Computed values

Compound, Symmetry, System, Functional, Remark, "Biaxial strain sensitivity of the activation energy for migration, (001) plane, tension positive, signed minimum over orientations [meV/%]", "dE_m/dε for in-plane biaxial strain, (001) plane (ε > 0 in tension, max. over orientations) [meV/%]", "Minimum strain derivative of the migration barrier over orientations, uniaxial stress along [110] (tensile strain positive) [meV/%]", "Highest change in migration barrier per unit tensile strain over all orientations, uniaxial stress along [110] [meV/%]"
cubic yttrium(III) oxide, Ia-3, "migration of the Fe interstitial, path: the lowest for long-range travel, charge +3", HSE, the supercell may bias an open shell's anisotropy; not checked against measurements, -18, 52, -53, 77